DFT results

CaRh$_{2}$Zn$_{2}$B in P4/mmm; DFT-r2SCAN; resistivity times mean free path along worst axis 16.6 ×10⁻¹⁶ Ω m²